Task: estimate the DFT (r2SCAN) result for Ba$_{2}$BiGaO$_{6}$ (Fm$\bar{3}$m, No. 225).
Answer: B$_{0}$ 137 GPa

Task: estimate the DFT (r2SCAN) result for Pt$_{8}$AsTe$_{7}$ (R3m, No. 160).
Answer: B$_{0}$ 50 GPa

Task: estimate the r2SCAN+rVV10 result for Li$_{3}$As$_{4}$O$_{12}$ (C2/m, No. 12).
Answer: B$_{0}$ 97 GPa

Task: estimate the DFT (r2SCAN) result for NaSr$_{7}$Al$_{4}$Nb$_{4}$O$_{24}$ (P$\bar{4}$3m, No. 215).
Answer: B$_{0}$ 183 GPa

Task: estimate the DFT (r2SCAN) result for Sr$_{4}$La$_{2}$Bi$_{2}$Zn$_{3}$NiTa$_{4}$O$_{24}$ (P$\bar{1}$, No. 2).
Answer: B$_{0}$ 130 GPa

Q: What does DFT (r2SCAN) give for KNbO3 (Pm-3m)?
A: The B$_{0}$ is 196 GPa.
As measured, KNbO3 (orthorhombic, Amm2) has a bulk modulus of 143 GPa (300 K, isothermal, Murnaghan fit up to 12 GPa, X-ray diffraction under pressure).

Q: What does DFT (r2SCAN) give for W$_{2}$GaB$_{2}$ (Pmmn, No. 59)?
A: The B$_{0}$ is 281 GPa.

Q: What does DFT (r2SCAN) give for K$_{2}$Ir$_{8}$BeAl$_{5}$Ge$_{2}$ (I4/mmm, No. 139)?
A: The B$_{0}$ is 37 GPa.

Task: estimate the DFT (r2SCAN) result for CsK$_{3}$LaBi$_{3}$S$_{8}$ (R32, No. 155).
Answer: B$_{0}$ 25 GPa

Task: estimate the DFT (r2SCAN) result for Zr$_{3}$NiN (Cmcm, No. 63).
Answer: B$_{0}$ 164 GPa

Task: estimate the r2SCAN+rVV10 result for ordered Ba$_{0.5}$Sr$_{1.5}$InO$_{3}$Cl (P2$_{1}$, No. 4).
Answer: B$_{0}$ 83 GPa

Task: estimate the DFT (r2SCAN) result for CuZn$_{2}$NiS$_{4}$ (I$\bar{4}$2m, No. 121).
Answer: B$_{0}$ 83 GPa

Q: What does DFT (r2SCAN) give for Ti$_{3}$O (Pmma, No. 51)?
A: The B$_{0}$ is 153 GPa.

Task: estimate the DFT (r2SCAN) result for KMnZnAs$_{2}$ (I$\bar{4}$m2, No. 119).
Answer: B$_{0}$ 32 GPa

Task: estimate the DFT (r2SCAN) result for Li$_{8}$NbO$_{6}$ (P$\bar{1}$, No. 2).
Answer: B$_{0}$ 105 GPa

Task: estimate the r2SCAN+rVV10 result for Cs$_{2}$Sn$_{2}$S$_{3}$ (C2/c, No. 15).
Answer: B$_{0}$ 14 GPa

Task: estimate the DFT (r2SCAN) result for VTcSi$_{4}$ (P2$_{1}$/m, No. 11).
Answer: B$_{0}$ 195 GPa

Task: estimate the DFT (r2SCAN) result for Li23Zr12N23 (R3).
Answer: B$_{0}$ 137 GPa

Q: What does DFT (r2SCAN) give for BaThS$_{2}$ (R$\bar{3}$m, No. 166)?
A: The B$_{0}$ is 75 GPa.

Task: estimate the DFT (LDA) result for Th$_{2}$Pd$_{2}$Sn (P4/mbm, No. 127).
Answer: B$_{0}$ 125 GPa

Q: What does DFT (r2SCAN) give for FeSiAsP (Pnma, No. 62)?
A: The B$_{0}$ is 142 GPa.

Task: estimate the r2SCAN+rVV10 result for ScThO$_{3}$ (Pnma, No. 62).
Answer: B$_{0}$ 178 GPa

Q: What does DFT (r2SCAN) give for NiCu$_{3}$Ga (Cm, No. 8)?
A: The B$_{0}$ is 166 GPa.

Task: estimate the DFT (r2SCAN) result for Al$_{2}$TeO$_{6}$ (Pnma, No. 62).
Answer: B$_{0}$ 198 GPa

Q: What does DFT (LDA) give for Ag2Ta6N5 (P-3m1)?
A: The B$_{0}$ is 276 GPa.

Task: estimate the DFT (r2SCAN) result for ZrNi$_{4}$Sn (F$\bar{4}$3m, No. 216).
Answer: B$_{0}$ 180 GPa

Q: What does DFT (PBEsol) give for MoRe$_{2}$B (Cmcm, No. 63)?
A: The B$_{0}$ is 365 GPa.

Task: estimate the DFT (r2SCAN) result for ZnPtTeO6 (P312).
Answer: B$_{0}$ 150 GPa

Task: estimate the r2SCAN+U result for Ba3Cu3Sc4O12 (I4/mcm).
Answer: B$_{0}$ 133 GPa

Task: estimate the DFT (r2SCAN) result for TaCoSr2O6 (P63/mmc).
Answer: B$_{0}$ 171 GPa

Task: estimate the DFT (r2SCAN) result for RbZrTi$_{4}$NbSi$_{10}$As$_{2}$ (Pmm2, No. 25).
Answer: B$_{0}$ 103 GPa

Task: estimate the DFT (r2SCAN) result for Hf$_{6}$RhGa$_{2}$ (P$\bar{6}$2m, No. 189).
Answer: B$_{0}$ 128 GPa